V2CGe (P63/mmc) by DFT (r2SCAN) -> density of states within about 0.2 eV of the Fermi level 0.606 states/eV per atom
GeO2 (Pa-3) by DFT (LDA) -> computed smallest direct gap 1.338 eV; vs experiment: GeO2 (rutile, P42/mnm): band gap 4.6 eV
CuNi2Ru (P-6m2), +1% biaxial strain in the (11-20) plane, other dimensions held by PET-OMat-S (machine-learned potential) (remark: without LO-TO splitting) -> top optical phonon 258 cm-1
MgIn2O4 (Fd-3m), on the lattice of CdIn2O4 by DFT (r2SCAN) -> mean distance to the nearest neighbour 2.150 Å, mean distance from the Mg site to its 4 nearest neighbours 2.119 Å